Calculated properties

α-cristobalite SiO2(101) with 4.9 single silanols per nm², O atom (in C6H15O6Si; bonded to H and O; accepting an H bond from O, donating an H bond to O) of the adsorbed product of the step O-Si(OEt)3* + O3 → O-Si(OEt)2(OCHMe-OOOH)* (earlier: Si(OEt)4 binds at O-H and loses OEt as EtOH), coverage 0.61 per nm² by r2SCAN ΔSCF on r2SCAN+rVV10 geometries (remark: its lab check passed, but had no case like this; the product may have lower forms) → initial-state component of the O 1s binding energy shift with respect to the substrate line 2.24 eV